DFT results

PBEsol gives MnIrCo4 (space group F-43m) a largest spin moment on one atom of 3.340 μB, a Poisson's ratio (Hill average) of 0.309, a longitudinal speed of sound in a polycrystal of 5.705 km/s, a transverse speed of sound in a polycrystal of 2.999 km/s and an elastic Debye temperature of 440.4 K.
HSE06 gives InFeVBr6 (space group P312) (remark: not the ground state) a largest spin moment on one atom of 4.013 μB.